Simulation summary

* free pair of neutral bromine and rubidium atoms, head-on impact, CM-frame energies, lowest electronic state obtained: scalar-relativistic r2SCAN (remark: not checked against measurements) distance of closest approach (at 1000 eV) 0.622 Å, distance of closest approach (at 3000 eV) 0.4384 Å
* reaction SiI* + H* → HI* + Si* on Si-terminated ZrSi2(021) (axes c < a < b): optB88-vdW//rev-vdW-DF2 (remark: not checked against measurements) reaction energy (each species adsorbed separately) 1.37 eV
* the gas-phase reaction Cu(nacnac)(py) → Cu(nacnac) + pyridine, nacnac: N,N'-dimethyl-2,4-pentanediiminato, py: pyridine: a collision-limit estimate on r2SCAN-D4//PBE0-D3(BJ) (remark: not checked against measurements) log10 of an upper bound on the high-pressure rate constant in s⁻¹ (200 °C) 5.4, log10 of an upper bound on the high-pressure rate constant in s⁻¹ (300 °C) 7.7, log10 of an upper bound on the high-pressure rate constant in s⁻¹ (400 °C) 9.3
* dissociative ionization of gaseous Rh(CO)₃(NO) by electron impact to give Rh(CO)₃ + NO⁺ + 2 e⁻: r2SCAN-D4//ωB97X-D3(BJ) (remark: not checked against measurements) thermochemical threshold energy at 0 K 11.53 eV
* amorphous InZnO_x (In/Zn = 1/3), Zn atom (bonded to 5 O; 3.70 Å from the defect) at an O vacancy holding one H (charge -1; as H on metal; the missing O was bonded to 1 In and 3 Zn; nearest metals Zn at 1.5 Å, Zn at 1.7 Å, Zn at 1.8 Å, Zn at 2.6 Å and Zn at 2.9 Å): r²SCAN (remark: not checked against measurements; a learned potential made the glass; metals trap two of the electrons, and in HSE06 such forms are almost never as stable as charge +1; without the cell's charged background, about 0.2 eV higher per unit of positive charge; with the core hole its sign may differ) initial-state Zn 1s binding-energy shift (relative to its element's mean in the defect-free film) -0.26 eV, initial-state Zn 1s binding-energy shift (relative to the same atom without the defect) 0.04 eV
* native copper oxide modeled as Cu₂O(100) with 5.6 bridging OH nm⁻², dicarbonyl(cyclopentadienyl)cobalt adsorbed, 1.43 nm² surface unit cell, gas-phase pressure of 10 Pa: transition-state theory on rev-vdW-DF2//r2SCAN+rVV10 (remark: not checked against measurements) log10 of the equilibrium fractional coverage by the intact molecule, ignoring reactions (250 °C) -7.7
* dissociative ionization of gaseous CHF₂CF₂ by electron impact to give CHF₂ + CF₂⁺ + 2 e⁻, parent molecule: 1,1,2,2-tetrafluoroethyl radical: CCSD(T)//ωB97X-D3(BJ) (remark: not checked against measurements) thermochemical threshold energy at 0 K 13.68 eV
* amorphous phase of In-Ga-Zn-O with 1:3:6 cation stoichiometry, In atom (neighbours O at 2.08, 2.15, 2.18, 2.24, 2.27 and 2.28 Å; nearest metal Ga at 3.01 Å; 4.54 Å from the defect) at an O vacancy (charge +1; the missing O was bonded to 1 Ga and 3 Zn; nearest metals Zn at 2.1 Å, Zn at 2.2 Å, Zn at 2.5 Å, Ga at 2.5 Å and Ga at 3.1 Å): HSE06 on r2SCAN geometries (remark: not checked against measurements; a learned potential made the glass; this method's Ga and In couplings were 30 to 70% too small in two measured radicals; the isotropic part lacks core polarization; this form is never the stable one in HSE06) isotropic ¹¹⁵In hyperfine coupling -16.0 MHz, principal ¹¹⁵In hyperfine value (smallest in size) -15.0 MHz, principal ¹¹⁵In hyperfine value (middle in size) -15.9 MHz, principal ¹¹⁵In hyperfine value (largest in size) -17.0 MHz
* the reaction cyclo[CH2CH2CH2CHCHCH]* → chd* + H* on Mo(321), chd: 1,3-cyclohexadiene: harmonic transition-state theory on optB88-vdW//rev-vdW-DF2 (remark: the same calculation in rev-vdW-DF2 missed its lab check on barriers) log10 of the forward rate constant in s⁻¹ (200 °C) 9.3, log10 of the forward rate constant in s⁻¹ (300 °C) 10.0, log10 of the forward rate constant in s⁻¹ (400 °C) 10.5, log10 of the backward rate constant in s⁻¹ (300 °C, per site at unit coverages) 4.4
* antipolar Pbca-ZrO₂ with 6.25% of the host cations replaced by gadolinium and 1.56% of the oxygen sites left vacant to compensate, in-plane cell vectors of the polar phase's (001) plane scaled by -3% biaxial strain, own orientation of lowest energy, one special quasi-random Zr₃₀Gd₂O₆₃ cell: r2SCAN+rVV10 (remark: not checked against measurements) shortest edge of the pseudocubic cell 4.935 Å, middle edge of the pseudocubic cell 5.118 Å, longest edge of the pseudocubic cell 5.327 Å
* reaction cyclo[C(CHC)CCHCHCH]* → cyclo[CCCHCHCH]* + CHC* on Al-terminated RuAl(100): harmonic transition-state theory on optB88-vdW//rev-vdW-DF2 (remark: the same calculation in rev-vdW-DF2 missed its lab check on barriers) log10 of the forward rate constant in s⁻¹ (200 °C) -0.7, log10 of the forward rate constant in s⁻¹ (300 °C) 1.8, log10 of the forward rate constant in s⁻¹ (400 °C) 3.5, log10 of the backward rate constant in s⁻¹ (300 °C, per site at unit coverages) 2.0
* silicon adatom on the Pd termination of Fe₂P-type Pd₂Si(101̄1), most stable termination, unreconstructed: PBEsol (remark: the same calculation in r2SCAN missed its lab check on pure metals' adatoms; the crystal distorts easily, so it may depend on the cell; the path runs obliquely to this direction) migration barrier (along [010]) 0.72 eV, activation energy of diffusion, formation plus migration (along [010], stoichiometric crystal at 300 °C) 1.62 eV, migration barrier (across [010]) 0.72 eV, activation energy of diffusion, formation plus migration (across [010], stoichiometric crystal at 300 °C) 1.62 eV